DFT results

According to DFT (LDA), the (110) surface plane of intermetallic PdNiZnIn [F$\bar{4}$3m] (film thickness 10.9 Å) has a work function φ of 4.69 eV.
At the hybrid DFT (HSE06) level, the (100) surface of Mg2LaPd2 [I4/mmm] (8.2 Å film) shows a work function φ of 3.52 eV.
According to DFT-PBEsol, the (010) surface plane of intermetallic Ba$_{5}$ZnIn$_{2}$ [Pbam] (film thickness 21.2 Å) has a work function φ of 2.14 eV.
According to DFT-PBEsol, the (100) surface plane of intermetallic CaPt$_{2}$Ga$_{2}$ [I4/mmm] (film thickness 4.1 Å) has a work function φ of 3.76 eV.
At the DFT (r2SCAN) level, the (11$\bar{2}$0) surface plane of lanthanum gold germanide LaAuGe [P$\bar{6}$m2] (film thickness 8.8 Å) shows a work function φ of 3.56 eV.
At the HISS level, a (10$\bar{1}$1)-oriented slab of intermetallic Cr$_{8}$Ru$_{5}$ (film thickness ~8 Å) shows a work function φ of 4.57 eV.
At the hybrid DFT (HSE06) level, the (110) surface plane of intermetallic Pt$_{5}$Ni$_{4}$Cu [P4/mmm] (film thickness 7.6 Å) shows a work function φ of 4.76 eV.
According to DFT-PBEsol, a (111)-oriented slab of hafnium cobalt boride Hf$_{2}$Co$_{6}$B (approximately 9 Å thick, indexed in the ordered unit cell, with Ir on the outermost Co sites) has a work function φ of 5.30 eV.
At the DFT (LDA) level, the (110) surface of TaNbW2 [Fm-3m] (11.3 Å film) shows a work function φ of 4.91 eV.
At the SOGGA level, the (110) surface plane of intermetallic SrCd$_{2}$ [Imma] (film thickness 8.5 Å) shows a work function φ of 3.02 eV.
At the hybrid DFT (HSE06) level, the (101) surface of La2Pd2Ge [P4/mbm] (10.6 Å film) shows a work function φ of 2.92 eV.
At the DFT (r2SCAN) level, the (10$\bar{1}$0) surface plane of cobalt nickel germanide CoNiGe [P$\bar{6}$2m] (film thickness 17.1 Å) shows a work function φ of 4.66 eV.
According to DFT (r2SCAN), the (11-20) surface of Co4PdNi [P3m1] (3.8 Å film) has a work function φ of 4.52 eV.
At the rVV10 level, the (0001) surface of NbRu3 [P63/mmc] (6.5 Å film) shows a work function φ of 4.87 eV.
According to optB88-vdW, the (110) surface plane of GeSi$_{5}$W$_{3}$ [I4mm] (film thickness 6.8 Å) has a work function φ of 4.55 eV.
At the rev-vdW-DF2 level, the (010) surface plane of scandium molybdenum boride ScMoB$_{2}$ [Amm2] (film thickness 8.1 Å) shows a work function φ of 3.67 eV.